Rb2Ra2O3 [C2/m]; r2SCAN+D4 (remark: doubtful); direction-averaged hole mass m_h (harmonic mean) 1.955 m₀
AsIn₄N₂P [Pm, no. 6], strained +2.25% in shear between [010] and [001]; r2SCAN; computed electronic band gap 0.00 eV